Compound & Space group & Theory & Enthalpy of formation [eV atom⁻¹] \\
\hline
monoclinic Na3LiFeO3 & Cc, #9 & PBE+U & -1.65 \\
orthorhombic MoSiC2 & Ima2, #46 & r2SCAN & 0.28 \\